DFT results

Calculations on FePd₆Au₂ in C2/m with r2SCAN yield a C46 of -2.4 GPa.

With r2SCAN, we obtain for Y₅Au₄Ga in P4/mmm a C11 of 130 GPa, a C12 of 65.9 GPa, a C13 of 68.7 GPa, a C33 of 129 GPa, a C44 of 38.1 GPa and a C66 of 38.9 GPa.